Simulation summary

According to r2SCAN, Mg3 P8 Si6 [P4332, no. 212] has an energy above the hull (EAH) of 8 meV per atom, a cohesion energy of 3.95 eV atom⁻¹ and a density of 2.26 g/cm3.
At the r2SCAN level, Ag2 Pd3 Y2 [C2/m, no. 12] shows an absorption cross section per unit volume of a small sphere in water from 400 to 700 nm of 22 μm²/μm³ and an absorption cross section per unit volume of a small sphere in water from 700 to 1350 nm of 6.3 μm²/μm³.
At the r2SCAN+rVV10 level, Au2 Ge1 Te3 [Cmc21, no. 36] shows a density of states at the Fermi energy of 0.045 per eV per atom.
According to r2SCAN+rVV10, SrIrSb [C2/m] has a DOS at E_F with SOC of 0.34 per eV per atom.